- CaMn2N2 (Immm): r2SCAN meta-GGA net magnetic moment 0.0 μB per atom
- RaBiCuS3 (P4/nmm): r2SCAN meta-GGA net magnetic moment 0.0 μB per atom
- Ca₃BiI₃ (Pm-3m): GGA-PBE net magnetic moment 0.0 μB per atom
- Cs₂Pd₃Pb₄ (R-3m): r2SCAN meta-GGA net magnetic moment 0.0 μB per atom
- YZrI₆ (P-62m): r2SCAN+rVV10 net magnetic moment 0.0 μB per atom
- LiAgO₂ (C2/m): r2SCAN meta-GGA net magnetic moment 0.0 μB per atom
- Mo₂Be₃Si (P6₃/mmc): r2SCAN meta-GGA net magnetic moment 0.0 μB per atom
- CsSrCl₃ (Cmcm): r2SCAN meta-GGA net magnetic moment 0.0 μB per atom
- Tl₃TiOBr₅ (P1): r2SCAN+rVV10 net magnetic moment 0.0 μB per atom
- Mo3Cl7 (C2/m): r2SCAN+U+rVV10 net magnetic moment 0.0 μB per atom
- Cs₃La₂Bi₃ (Pmmn): r2SCAN+rVV10 net magnetic moment 0.0 μB per atom
- Ta5Os2Cu (I4/mmm): GGA-PBE net magnetic moment 0.0 μB per atom